Calculated properties

1. non-crystalline In-Ga oxide of metal composition In:Ga = 1:1, O atom (neighbours Ga at 1.85 Å (which has 4 O), Ga at 1.91 Å (4 O), Ga at 1.91 Å (4 O)), defect-free, quenched sample 2, 1 eV broadening, energy scale calibrated to ZnO's measured peak: r2SCAN with a full core hole (remark: such values missed their lab check; a learned potential made the glass) onset of the O K-edge absorption (where the cross-section reaches 0.25 Mb) 533.14 eV, centroid of the O K-edge absorption (over 528 to 548 eV) 538.69 eV, peak energy of the O K-edge absorption (1st of 3 peaks) 535.3 eV, peak energy of the O K-edge absorption (2nd of 3 peaks) 541.2 eV, peak energy of the O K-edge absorption (3rd of 3 peaks) 545.0 eV
2. amorphous InGaZnO4, In atom (with a share of the trapped electrons; neighbours O at 2.18, 2.22, 2.25, 2.25 and 2.34 Å; nearest metal In at 3.04 Å; 5.46 Å from the defect) at interstitial H (charge -1; as a hydroxyl; nearest metals Zn at 2.6 Å, Zn at 2.7 Å, In at 2.7 Å, In at 2.9 Å and Zn at 3.4 Å): DFT (r2SCAN) (remark: a learned potential made the glass; it may ionize in a larger cell; metals trap two of the electrons, and in HSE06 such forms are almost never as stable as charge +1) gain of s electrons in the atom's sphere (relative to the same atom without the defect) 0.07
3. 4H-SiC, carbon vacancy defect next to substitutional gallium on the silicon site, on the hexagonal site of Si and the quasi-cubic site of C, net spin 0 μB at charge +1 and 1 μB at charge 0: DD-r2SCAN (remark: such barriers missed their lab check, and real ones can be far lower) Marcus capture barrier (electron capture at charge +1) 0.35 eV, classical capture barrier from the configuration-coordinate curves (hole capture at charge 0) 1.68 eV, Marcus capture barrier (hole capture at charge 0) 1.42 eV
4. Mo on Al's site in a stack of amorphous Al2O3 between Mo(110) electrodes, 2.3 Å from the electrode's outer plane at interface 1, at a site bonded to 4 O, 8.9×10¹³ per cm²: hybrid DFT (HSE06) (remark: one site in one model; the defect moves or rebonds away from this site; includes another atom's leaving its site) number of Bader electrons that the electrode gains from the defect 0.05, Bader charge of the Mo atom 1.59 e
5. x = 1.75 composition of a-SiOₓ modeled by Si₄₀O₇₀, reaction Si-O + H2O → Si-OH + H-O of one molecule with one Si-O bond, at one 1.63 Å bond picked as typical, with the attacked Si bonded to 4 O, and the leaving O to 2 Si at an angle of 139° to the bond: r2SCAN on r2SCAN+rVV10 geometries (remark: barely checked against measurements; the glass is a bond-switching model; probably about 0.2 eV too low, to judge by coupled cluster on molecules; the highest of 2 saddles; a higher saddle may lie on the way) transition-state energy (relative to the free gas and the empty glass) 1.67 eV, activation barrier (from the molecule's lowest state beside the bond) 2.09 eV
6. Ge:Tl (Fd-3m, [Tl] = 6.8×10²⁰ cm⁻³, 1.56% of Ge sites), periodic array of neutral dopants, at the undoped r2SCAN lattice, no spin-orbit coupling, conduction band edge taken at L: DFT (r2SCAN) (remark: not checked against measurements) shift on doping of the lowest level into which the conduction band edge splits 0.028 eV, spectral weight of the lowest level into which the conduction band edge splits 73 %, shift on doping of the second-lowest level into which the conduction band edge splits 0.186 eV, spectral weight of the second-lowest level into which the conduction band edge splits 17 %
7. rutile TiO₂, substitutional tungsten on the titanium site, charge +1, spin 1/2, about D2h symmetry, nucleus: O with 2 Ti at 1.96 to 2.00 Å and 1 W at 1.98 Å, 1.98 Å from the atom with the most spin, mean of 4 alike: hybrid DFT (HSE06) isotropic ¹⁷O hyperfine coupling a 3.21 MHz, axial ¹⁷O hyperfine coupling b (A∥ = a + 2b) -6.43 MHz, net spin on the atom (in its Voronoi cell) 0.045 electrons, net p spin on the atom (in its PAW sphere) 0.012 electrons
8. B20 CoSi (space group #198), substitutional carbon on the silicon site: DFT-PBEsol (remark: not checked against measurements) relaxation volume -3.5 Å³, local moment on the solute 0.0 μB, change in the total moment from the defect 0.0 μB, slope of the formation energy with tensile biaxial strain in the (001) plane 64 meV/%, slope of the formation energy with tensile strain under uniaxial stress along [100] 23 meV/%
9. a-In–Ga–Zn–O with cation ratio In:Ga:Zn = 2:1:2, O atom (bonded to 2 In, 1 Ga and 1 Zn; 3.97 Å from the defect) at interstitial H (charge -1; as H on metal; nearest metals Ga at 1.7 Å, In at 1.9 Å, In at 3.0 Å, Ga at 3.0 Å and In at 3.2 Å): DFT (r2SCAN) (remark: such values missed their lab check; a learned potential made the glass; usually not the lowest form at this charge) quadrupole coupling C_Q of ¹⁷O 2.98 MHz, field-gradient asymmetry η 0.83
10. free pair of neutral yttrium and xenon atoms, lowest electronic state found, spin-unrestricted: scalar-relativistic r2SCAN expectation value of S² (0.8 Å apart) 0.75, expectation value of S² (0.9 Å apart) 0.75, expectation value of S² (1 Å apart) 0.75, expectation value of S² (1.1 Å apart) 0.75, expectation value of S² (1.2 Å apart) 0.75, expectation value of S² (1.3 Å apart) 0.84
11. dissociation of adsorbed HBr into adsorbed Br and H on Si-terminated tetragonal WSi₂(112): RPBE//rev-vdW-DF2 (remark: not checked against measurements) reaction energy (each species adsorbed separately) -1.88 eV
12. the gas-phase reaction HfCpCl3 + Si(OCH3)(OSiH3)3 → Hf(OSi(OSiH3)3)CpCl2 + CH3Cl, second reactant: a molecular model of a methoxy group; surface modeled: silica: transition-state theory with Eckart tunneling on PBE0-D3(BJ)//ωB97X-D3(BJ) (remark: not checked against measurements) log10 of the rate constant in cm³ molecule⁻¹ s⁻¹ (100 °C, high-pressure limit) -44.4, log10 of the rate constant in cm³ molecule⁻¹ s⁻¹ (200 °C, high-pressure limit) -38.8, log10 of the rate constant in cm³ molecule⁻¹ s⁻¹ (300 °C, high-pressure limit) -35.1, log10 of the rate constant in cm³ molecule⁻¹ s⁻¹ (400 °C, high-pressure limit) -32.4